First-principles data

## orthorhombic WTa5 [Cmmm, no. 65]
r2SCAN results
absorption cross section per unit volume of a small sphere in water from 400 to 700 nm: 16 μm²/μm³
absorption cross section per unit volume of a small sphere in water from 700 to 1350 nm: 5.2 μm²/μm³

## monoclinic PdNb2Se4S2 [C2/m, no. 12]
r²SCAN+rVV10 results
absorption cross section per unit volume of a small sphere in water from 400 to 700 nm: 8.9 μm²/μm³
absorption cross section per unit volume of a small sphere in water from 700 to 1350 nm: 3.8 μm²/μm³

## orthorhombic SnGa5Ca2 [Cmcm, no. 63]
r2SCAN results
absorption cross section per unit volume of a small sphere in water from 400 to 700 nm: 11 μm²/μm³
absorption cross section per unit volume of a small sphere in water from 700 to 1350 nm: 4.2 μm²/μm³

## monoclinic Al3Ni7La2 [P2/m, no. 10]
r2SCAN results
absorption cross section per unit volume of a small sphere in water from 400 to 700 nm: 20 μm²/μm³
absorption cross section per unit volume of a small sphere in water from 700 to 1350 nm: 5.0 μm²/μm³

## cubic Y4Ge3 [I-43d, no. 220]
r2SCAN results
absorption cross section per unit volume of a small sphere in water from 400 to 700 nm: 16 μm²/μm³
absorption cross section per unit volume of a small sphere in water from 700 to 1350 nm: 4.7 μm²/μm³

## cubic Al3Co2Si [Fd-3m, no. 227]
r2SCAN results
absorption cross section per unit volume of a small sphere in water from 400 to 700 nm: 14 μm²/μm³
absorption cross section per unit volume of a small sphere in water from 700 to 1350 nm: 4.7 μm²/μm³

## cubic RhRuTi2 [Fm-3m, no. 225]
r2SCAN results
absorption cross section per unit volume of a small sphere in water from 400 to 700 nm: 7.9 μm²/μm³
absorption cross section per unit volume of a small sphere in water from 700 to 1350 nm: 5.6 μm²/μm³

## tetragonal In8Pd3Mg4 [P-4m2, no. 115]
r2SCAN results
absorption cross section per unit volume of a small sphere in water from 400 to 700 nm: 9.6 μm²/μm³
absorption cross section per unit volume of a small sphere in water from 700 to 1350 nm: 1.5 μm²/μm³

## SrSbSe2F [P4/nmm]
r²SCAN+rVV10 results
absorption cross section per unit volume of a small sphere in water from 400 to 700 nm: 23 μm²/μm³
absorption cross section per unit volume of a small sphere in water from 700 to 1350 nm: 3.3 μm²/μm³

## monoclinic Sc6Ge2AsS3 [C2/m, no. 12]
r2SCAN results
absorption cross section per unit volume of a small sphere in water from 400 to 700 nm: 17 μm²/μm³
absorption cross section per unit volume of a small sphere in water from 700 to 1350 nm: 6.5 μm²/μm³

## tetragonal Cd3AuMg2Sc2 [P-4m2, no. 115]
r2SCAN results
absorption cross section per unit volume of a small sphere in water from 400 to 700 nm: 17 μm²/μm³
absorption cross section per unit volume of a small sphere in water from 700 to 1350 nm: 6.5 μm²/μm³

## orthorhombic RhTa6Ti [Amm2, no. 38]
r2SCAN results
absorption cross section per unit volume of a small sphere in water from 400 to 700 nm: 14 μm²/μm³
absorption cross section per unit volume of a small sphere in water from 700 to 1350 nm: 4.0 μm²/μm³